With r2SCAN+rVV10, we obtain for the ZrH2(101)/ZnAl2Te4(100) interface (remark: this method failed a lab check: work of separation) a work of separation of 0.531 J/m².
Calculations on the YB12(111)/Ru(0001) interface with r2SCAN+rVV10 yield a work of separation of 6.09 J/m², a shortest distance across of 2.21 Å and a contact potential of 0.710 eV.
With HSE06 + SOC, we obtain for the junction between InGaAs (56.25% In) and In0.9375Ga0.0625As0.5P0.5 grown on InP(001) an electron barrier from the first layer into the second of 0.0965 eV, a hole barrier from the first layer into the second of 0.157 eV, a computed first layer's gap of 0.601 eV and a computed second layer's gap of 0.854 eV.
With r2SCAN+rVV10, we obtain for the CdTe(100)/La3TaO7(001) interface, lattice match 2 a work of separation of 0.706 J/m², a shortest distance across of 2.22 Å and an interface dipole of 2.00 eV.
With r2SCAN+rVV10 with HSE06 band edges, we obtain for a SrCuAs(0001)/Mg4Nb2O9(0001) stack a valence offset (film less substrate) of 5.13 eV and a conduction offset (film less substrate) of 0.412 eV.
With an estimate of the branch point (r2SCAN), we obtain for BaZnAsF (No. 129) a height of the branch point above the valence-band top of -0.07 eV.
Calculations on the RbAu(110)/tetragonal GeO2(110) interface with r2SCAN+rVV10 yield a work of separation of 0.638 J/m², a shortest distance across of 2.69 Å and an interface dipole of -2.82 eV.
With r2SCAN+rVV10 with HSE06 band edges, we obtain for the Pd(111)/ML α-In2Se3 (octahedral In down) junction (remark: the sheet didn't stay whole; this method failed a lab check: a barrier's change between two contacts, against spectra) an electron barrier of -0.173 eV and a hole barrier of 1.71 eV.
With r2SCAN, we obtain for USc5C5 (C2/m) a bulk modulus of 150 GPa.
With r2SCAN+rVV10, we obtain for the InAs(110)/Rb2TeCl6(110) interface a work of separation of 0.536 J/m², a shortest distance across of 2.47 Å and an interface dipole of 0.335 eV.
With r2SCAN+rVV10, we obtain for the LaOCl/ZrNI vdW heterojunction a binding energy of 12.1 meV/Å², a spacing of 3.53 Å and an interface dipole of -0.0293 eV.
Calculations on the Sm–ZnTe(001) interface with r2SCAN yield an interface energy of -2.66 J/m².
With r2SCAN+rVV10, we obtain for P42/mnm TiO2(100) on P42/mnm SnO2(101) a work of separation of 2.57 J/m², a shortest distance across of 2.00 Å and an interface dipole of 0.213 eV.
Calculations on the NiSi2–BAs(001) interface with r2SCAN with HSE06 band edges (remark: this method failed a lab check: a barrier's change between two contacts on one III–V crystal; this method failed a lab check: a barrier's change between two nitrides or other such compounds on Si or Ge) yield an electron barrier of 1.40 eV and a hole barrier of 0.362 eV.
With r2SCAN+rVV10, we obtain for the hexagonal La(0001)/BP(111)B interface (remark: this method failed a lab check: work of separation) a work of separation of 3.24 J/m².
With r2SCAN+rVV10 with HSE06 band edges, we obtain for Ir(111) on CaZrO3(001) (orthorhombic perovskite structure) an electron barrier of 2.33 eV.